PBEsol predicts that Zr2Nb3C2N3 (Cm) (+4.5% uniaxial strain along [100]) has a maximum first-shell bond length around carbon of 2.298 Å and a ⟨ε_⊥⟩ of -1.226 %.
PBE gives Sn2CO6 (C222) (at 6 gigapascals) a maximum first-shell bond length around carbon of 1.384 Å and a volume change of -11.72 %.
PBEsol gives Si4C (C2/m) (at 3 gigapascals) a maximum first-shell bond length around carbon of 1.964 Å and a volume change of -2.667 %.
PBEsol predicts that Si3C2Ge (Imm2) (-0.8% [100] uniaxial strain) has a maximum first-shell bond length around carbon of 1.928 Å and a ⟨ε_⊥⟩ of 0.236 %.
PBEsol predicts that Mn5C2 (C2/c) (-3% biaxial strain in the (001) plane) has a maximum first-shell bond length around carbon of 2.122 Å and an out-of-plane strain ε_⊥ for the (001) orientation of 3.122 %.
r2SCAN gives Ti4TaW3C4 (Cm) (+1% biaxial strain in the (001) plane) a maximum first-shell bond length around carbon of 2.178 Å and an out-of-plane strain ε_⊥ for the (001) orientation of -1.028 %.
PBE predicts that Cu4SiCO6 (C2) (at 4 GPa) has a maximum first-shell bond length around carbon of 1.319 Å and a volume change of -7.813 %.
r2SCAN gives VTa2NbC4 (Pmm2) a maximum first-shell bond length around carbon of 2.253 Å.